Computed values

Formula; Case; Functional; Work function φ [eV]
LaPdAuGe2; (100) film, about 9 Å thick (on the ordered crystal's own axes), with Cd for the outermost Au; HSE06; 4.2